DFT results

Formula & Symmetry & System & Theory & D(E) averaged from about 0.4 eV below to about 0.4 eV above E$_{F}$ [states/eV per atom] \\
\hline
ordered Ta$_{0.5}$Nb$_{0.5}$C & #187 & sulfur atom occupying a carbon lattice site (next to 3 Nb and 2 Ta), 1 out of 16 & revPBE & 0.429 \\
Ti$_{6}$CN$_{5}$ & #12 & oxygen atom occupying a nitrogen lattice site (site 3 of 3), 20% O doping & DFT (r2SCAN) & 0.395 \\
CdAg$_{5}$In$_{2}$ & #139 & - & vdW-DF-C09 & 0.294 \\
TiSb$_{2}$ & #140 & molybdenum atom occupying a titanium lattice site, 1 out of 8 & DFT (r2SCAN) & 0.476 \\
Th$_{2}$Ga & #140 & zinc atom occupying a gallium lattice site, 1 out of 8 & r2SCAN+D4 & 0.965 \\
Sn$_{2}$Si$_{3}$C$_{4}$Ge & #156 & nitrogen atom occupying a carbon lattice site (next to 3 Si and 1 Sn), 1 out of 16 & DFT (PBEsol) & 0.133 \\
Cu2NiO4 & Imma & - & DFT (PBE) & 0.690 \\
Be$_{9}$MgGa$_{2}$ & #189 & - & DFT (PBE) & 0.174 \\